According to ωB97M-V//ωB97X-D3(BJ), the gas-phase dissociation SnH3(NMe2)⁺ → SnH3⁺ + NMe2 (remark: not checked against measurements) has a dissociation energy D_0 of 2.62 eV.